Computed values

MS2 predicts that a sheet of HfSeTe (remark: doubtful) has an IP of 5.44 eV. PBEsol predicts that a sheet of tungsten disulphide (biaxial strain ε∥ = +1%) has an IP of 5.59 eV. PBEsol gives a sheet of Br4LiSb an IP of 6.57 eV. HSE06 predicts that a sheet of WSeTe (remark: doubtful) has an IP of 5.68 eV. HSE06@PBE gives a sheet of silicon phosphide an IP of 6.15 eV. PBEsol gives a sheet of BiSbSe3 an IP of 5.68 eV. r2SCAN predicts that a sheet of BiGeS4Sb (remark: doubtful) has an IP of 6.22 eV. r2SCAN predicts that a sheet of ScSbSe3 (remark: doubtful) has an IP of 5.24 eV.